Computed values

| crystal | space group | method | result |
|---|---|---|---|
| Mn2S4Ti | Cm, monoclinic | PET-OMat-S (machine-learned potential) | volume 16 Å³/atom |
| FePdSe4 | R-3, rhombohedral | r2SCAN meta-GGA | density 7.327 g/cm³; mean distance to the nearest neighbour 2.420 Å; lattice constant a 8.520 Å; lattice constant c 20.69 Å |